Simulation summary

DFT-r2SCAN gives MnFeTi2O6 in R3 (remark: not the ground state) a largest spin moment on one atom of 4.422 μB.
DFT-PBE gives Ta5Ge3 in I4/mcm a density of states within about 0.4 eV of the Fermi level of 0.389 states/eV per atom.
GW (G₀W₀@PBE) predicts that hexagonal trisodium antimonide in P6_3/mmc has a computed smallest direct gap of 1.019 eV. In experiments on it, the band gap is 1.1 eV (hexagonal, Na3As type, n-type).
GFN1-xTB (tight binding) predicts that TaW6 in I4/mmm has an elastic constant C44 of 181.7 GPa.
DFT (LDA) gives Ba2ZrSnO6 in P4/mmm (+1.5% uniaxial strain along [001]) (remark: doubtful) a hole mass (harmonic mean over directions) of 1.299 m_e.
WC gives MgNi2O3 in P-3m1 a net moment of 0.67 μB per atom.
DFT-PBEsol predicts that Sc2BiAlO6 in Cm has a density of 6.027 g/cm³, a mean distance to the nearest neighbour of 2.019 Å, a lattice constant a of 11.44 Å, a lattice constant b of 3.130 Å, a lattice constant c of 6.521 Å and a β of the conventional cell of 95.05 °.
PBE+D3(BJ) gives AuSbPCl in P3m1 (remark: doubtful) a density of states within about 0.2 eV of the Fermi level of 0.370 states/eV per atom.
MACE-MPA-0 (machine-learned potential) gives LaYCuO4 in Aem2 (+2.4% biaxial strain in the (010) plane) an energy relative to the unstrained cell of 10.23 meV/atom and a mean in-plane stress, positive in tension of 4.990 GPa.
CHGNet 0.3.0+D3(BJ) (machine-learned potential) gives CdI2-type magnesium diiodide ((0001)-plane biaxial strain: -1%) an energy relative to the unstrained cell of 0.661 meV/atom and a mean in-plane stress, positive in tension of -0.337 GPa.
DFT-PBE gives In3GaP2As2 in P-4m2 (+4.5% shear deformation between [100] and [001]) a mean distance to the nearest neighbour of 2.544 Å, a shortest distance from P to its first shell of neighbours of 2.565 Å and a longest distance from P to its first shell of neighbours of 2.605 Å.
RPBE predicts that Pd3PtGe2V2 in Pm has a density of states at the Fermi level of 0.806 states/eV per atom, a spin polarisation near the Fermi level of 58.41 % and a largest spin moment on one atom of 1.353 μB.